Calculated properties

Compound & Symmetry & System & Method & Remark & Result \\
\hline
YPSe$_{2}$S$_{2}$ & P$\bar{1}$ & - & r2SCAN+rVV10 and r2SCAN & - & ν of the strongest IR band 446 cm^-1; intensity of the strongest infrared line 403 km/mol; IR intensity summed over all modes 1621 km/mol; max. polar LO freq. 545 cm^-1 \\
Bi$_{2}$Te$_{2}$Se & P2$_{1}$/m & electrons in the conduction band & r2SCAN+SOC & The undoped crystal's own electrons and holes change the coefficient by 10 μV/K or more up to 10¹⁹ per cm³ at 300 K, up to 10²⁰ at 600 K and up to 10²⁰ at 900 K, and the second set's often at heavier doping and lower temperature too. Those values hang on the gap, and on giving electrons and holes the same relaxation time. r2SCAN usually makes a gap too narrow. HSE06 gives these bands a gap of 0.17 eV & thermoelectric power at 600 K and a carrier density of 1e+18 cm⁻³ -137 μV K⁻¹; thermoelectric power at 600 K and a carrier density of 1e+19 cm⁻³ -154 μV K⁻¹; thermoelectric power at 600 K and a carrier density of 1e+20 cm⁻³ -185 μV K⁻¹; thermoelectric power at 600 K and a carrier density of 1e+21 cm⁻³ -52 μV K⁻¹ \\
Ca$_{4}$PdO$_{6}$ & R$\bar{3}$c & electrons in the conduction band & HSE06+SOC & - & thermoelectric power at 600 K and a carrier density of 1e+18 cm⁻³ -783 μV K⁻¹; thermoelectric power at 600 K and a carrier density of 1e+19 cm⁻³ -585 μV K⁻¹; thermoelectric power at 600 K and a carrier density of 1e+20 cm⁻³ -388 μV K⁻¹; thermoelectric power at 600 K and a carrier density of 1e+21 cm⁻³ -198 μV K⁻¹ \\
ErAu2In & Fm-3m & - & r²SCAN & without LO-TO splitting & highest-frequency Γ mode without LO–TO splitting 118 cm^-1 \\